{"formula": "HfPt3S8", "sg": "C2/m", "xc": "DD-r2SCANH", "calculated largest energy gap near the Fermi level [eV]": 1.401, "calculated energy of the lowest unoccupied state relative to the highest occupied state [eV]": 1.401}
{"formula": "ScSi₂NbO₈", "sg": "I4̄", "case": "V_Nb⁰ defect, 48-site supercell", "xc": "r2SCAN50", "remark": "doubtful", "calculated largest energy gap near the Fermi level [eV]": 3.288}